DFT results

Crystal; Symmetry; Functional; Formation energy per atom [eV atom⁻¹]; lab value
CuMgScSe3; Cmcm; DFT-r2SCAN; -1.25; -
La2Pd4CuZn3; P-4m2; DFT-r2SCAN; -0.62; -
Hf2AsN; P63/mmc; DFT-r2SCAN; -1.42; -
Y2IrGe2; P4/mbm; DFT-r2SCAN; -0.97; -
PuCuIn5; P4/mmm; DFT-r2SCAN; -0.27; -
Sc2Se3; P21/m; r2SCAN+rVV10; -1.94; -
LaAlO3; P-1; DFT-r2SCAN; -3.52; LaAlO3 (perovskite, R-3c): formation enthalpy = -1801.6 kJ/mol (298 K)
CsKAs2; Amm2; r2SCAN+rVV10; -0.54; -
YAgMgTe3; P21/m; r2SCAN+rVV10; -1.02; -
C10H9AgF3N3O3S; P-1; r2SCAN+rVV10; -0.40; -
MgBr6; P-1; r2SCAN+rVV10; -0.68; -
Mg4In5Bi; Pmmm; DFT-r2SCAN; -0.06; -